Simulation summary

compound  space group  theory  remark  result  observed
MgBe2O3  Cmc21  HSE06 hybrid DFT  -  calculated least direct gap 7.21 eV  -
orthorhombic Li₃CuTe₂  Ibam  HSE06 hybrid DFT  -  calculated least direct gap 2.61 eV  -
tetragonal YScO₂Te  I4mm  HSE06 hybrid DFT  -  calculated least direct gap 2.70 eV; density 5.53 g/cm³; energy above competing phases 58 meV/atom  -
tetragonal BaHo₂NiO₅  P4/mbm  HSE06 hybrid DFT  4f levels left out  calculated least direct gap 4.48 eV  -
K3LuSi2O7  P63/mmc  HSE06 hybrid DFT  -  calculated least direct gap 5.21 eV  -
NaCuO2  C2/m  HSE06 hybrid DFT  -  calculated least direct gap 2.84 eV  -
rhombohedral Ca₃Mg₂Sb₂Te₂  R3̄m  HSE06 hybrid DFT  -  calculated least direct gap 2.64 eV  -
ringwoodite (magnesium orthosilicate)  -  HSE06 hybrid DFT  -  calculated least direct gap 7.00 eV  Mg2SiO4 (forsterite, Pnma): band gap 7.8 eV